Formula, Space group, Case, Theory, Result
Cs2Fe(SO4)2·6H2O, P21/c, "(010) surface, ending in O over OH", r2SCAN+U, local moment on the iron atoms nearest the surface 3.51 Bohr magnetons
orthorhombic MnAl, Pmma, "(1 0 0)-oriented surface, terminated by MnAl over MnAl", r²SCAN, local moment on the manganese atoms nearest the surface 3.75 Bohr magnetons
Zn2GaCr3Te8, R-3m, "(01-12) surface, ending in half a plane of Cr2Te4 over Zn", r2SCAN+rVV10, local moment on the chromium atoms nearest the surface 3.18 Bohr magnetons
tetrataenite (FeNi), -, "(1 0 0)-oriented surface, terminated by a half layer of Ni over Fe", r²SCAN, local moment on the nickel atoms nearest the surface 0.85 Bohr magnetons; local moment on the iron atoms nearest the surface 3.09 Bohr magnetons
monoclinic Sr₂VO(AsO₄)₂, Cc, "(0 1 0)-oriented surface, terminated by 2 O over Sr and As", r2SCAN+U, local moment on the vanadium atoms nearest the surface 0.74 Bohr magnetons
cubic Ba₂TiIrO₆, Fm-3m, "(1 1 0)-oriented surface, terminated by a half layer of O over Ba₂TiIrO₂", r²SCAN, local moment on the iridium atoms nearest the surface 0.42 Bohr magnetons
spinel Cu2GeO4, I41/amd, "(001) surface, ending in half a plane of Cu over 2 O", r²SCAN, local moment on the copper atoms nearest the surface 0.57 Bohr magnetons
tetragonal Ba₃CrO₅, I4/mcm, "(1 0 1)-oriented surface, terminated by a half layer of O over O and Ba", r2SCAN+U, local moment on the chromium atoms nearest the surface 1.48 Bohr magnetons
orthorhombic Rb₂CuBr₂Cl₂, Cmce, "(1 1 0)-oriented surface, terminated by a half layer of Cl over a half layer of Br, a half layer of Rb, a half layer of Cu, a half layer of Rb, a half layer of Br, a half layer of Cl and Cl", r2SCAN+rVV10, local moment on the copper atoms nearest the surface 0.55 Bohr magnetons
monoclinic LiEu₂IrO₆, P2₁/c, "(0 0 1)-oriented surface, terminated by a half layer of Eu₂O₂ over 2 O, LiIr, 2 O, Eu₂O₂ and 2 O", r²SCAN, local moment on the europium atoms nearest the surface 6.22 Bohr magnetons; local moment on the iridium atoms nearest the surface 0.98 Bohr magnetons
hexagonal Fe₂(SeO₃)₃, P6₃/m, "(10-11)-oriented surface, terminated by O over Se", r2SCAN+U, local moment on the iron atoms nearest the surface 3.79 Bohr magnetons
ScCo3C, Pm-3m, "(110) surface, ending in half a plane of Co over ScCoC", r²SCAN, local moment on the cobalt atoms nearest the surface 1.55 Bohr magnetons
Rb2WCl6, C2/m, "(110) surface, ending in RbCl3 over W", r2SCAN+U+rVV10, local moment on the tungsten atoms nearest the surface 1.25 Bohr magnetons
Heusler Rh2MnGe, Fm-3m, "(110) surface, ending in Rh2MnGe over Rh2MnGe", r²SCAN, local moment on the rhodium atoms nearest the surface 0.24 Bohr magnetons; local moment on the manganese atoms nearest the surface 4.18 Bohr magnetons
Co2VAl, Fm-3m, "(111) surface, ending in half a plane of Al over Co", r²SCAN, local moment on the cobalt atoms nearest the surface 1.35 Bohr magnetons
Mg3VO4, Cmmm, "(201) surface, ending in Mg3VO4 over Mg3VO4", r2SCAN+U, local moment on the vanadium atoms nearest the surface 2.22 Bohr magnetons
monoclinic EuCu₂Sn₂, C2/m, "(0 0 1)-oriented surface, terminated by Sn over Cu", r²SCAN, local moment on the europium atoms nearest the surface 6.82 Bohr magnetons
C16H12CoN6S2, C2/c, "(100) surface, ending in half a plane of H over H, C, C, H, C, C, half a plane of H and C", r2SCAN+rVV10, local moment on the cobalt atoms nearest the surface 2.52 Bohr magnetons
orthorhombic RuIr₃O₈, Immm, "(0 0 1)-oriented surface, terminated by 2 O over RuIr₃O₄", r²SCAN, local moment on the ruthenium atoms nearest the surface 0.48 Bohr magnetons
GdOF, R-3m, "(10-11) surface, ending in F over Gd", r²SCAN, local moment on the gadolinium atoms nearest the surface 6.80 Bohr magnetons
orthorhombic Mn₃SiO₄F₂, Pnma, "(2 1 0)-oriented surface, terminated by Mn over F (out of OF), O (out of OF) and MnSiO₂", r2SCAN+U, local moment on the manganese atoms nearest the surface 3.93 Bohr magnetons
rhombohedral CuHPO₄, R-3, "(02-21)-oriented surface, terminated by O (out of CuO) over H, 3 O, P, Cu (out of CuO), O, O, HPO, CuO, Cu, HPO, O, 2 O, 2 O, O, HPO, Cu, CuO, HPO, O, O and CuO", r²SCAN, local moment on the copper atoms nearest the surface 0.61 Bohr magnetons
monoclinic BaMn₃O₆, C2/m, "(1 1 0)-oriented surface, terminated by BaO over 2 O", r²SCAN, local moment on the manganese atoms nearest the surface 3.14 Bohr magnetons
rhombohedral Sr₄RuO₆, R-3c, "(11-20)-oriented surface, terminated by 2 Sr over 2 O", r²SCAN, local moment on the ruthenium atoms nearest the surface 1.06 Bohr magnetons
rhombohedral Ti₂Te₃, R-3, "(2-1-16)-oriented surface, terminated by 3 Te over Ti", r2SCAN+rVV10, local moment on the titanium atoms nearest the surface 0.72 Bohr magnetons
orthorhombic Fe₂TiO₅, Cmcm, "(1 0 0)-oriented surface, terminated by a half layer of Fe₂TiO₅ over Fe₂TiO₅", r2SCAN+U, local moment on the iron atoms nearest the surface 3.82 Bohr magnetons
post-perovskite Fe2O3, Cmcm, "(011) surface, ending in O over O and O", r2SCAN+U, local moment on the iron atoms nearest the surface 3.84 Bohr magnetons
FeNbO4, C2/m, "(001) surface, ending in O over O and FeO", r2SCAN+U, local moment on the iron atoms nearest the surface 3.88 Bohr magnetons
tetragonal Ba₂Cu₃O₄Cl₂, I4/mmm, "(1 0 3)-oriented surface, terminated by a half layer of Cu over O₂Cl", r²SCAN, local moment on the copper atoms nearest the surface 0.05 Bohr magnetons
triclinic BaCoP₂O₇, P-1, "(0 0 1)-oriented surface, terminated by BaO over PO₂", r2SCAN+U, local moment on the cobalt atoms nearest the surface 2.57 Bohr magnetons
rhombohedral NiPt₂Ag, R-3m, "(10-14)-oriented surface, terminated by NiPt₂Ag over NiPt₂Ag", r²SCAN, local moment on the nickel atoms nearest the surface 1.19 Bohr magnetons
double perovskite Sr₂YbSbO₆, -, "(1 0 -1)-oriented surface, terminated by O over O and O", r²SCAN, local moment on the ytterbium atoms nearest the surface 0.86 Bohr magnetons